[HSE06 ΔSCF on r2SCAN+rVV10 geometries] hydroxylated (-111) surface of monoclinic HfO₂ with 2.3 terminal and 2.3 bridging OH groups per nm², surface O atom (bonded to Hf, and to Hf of the adsorbate; accepting an H bond from O; level with the adsorbate-free surface's top heavy atom) beside the adsorbed product of the step O-H* + HfCp2Cl2 → O-Hf(C5H5)2Cl* + HCl, areal coverage of 0.76 per square nanometer (remark: its lab check passed, but had no case like this; the product may have lower forms): O 1s binding energy (referenced to the vacuum level of the adsorbate-free surface, calibrated to one measured line) = 534.75 eV, binding energy offset of the oxygen 1s photoemission peak from the substrate's own peak = -0.44 eV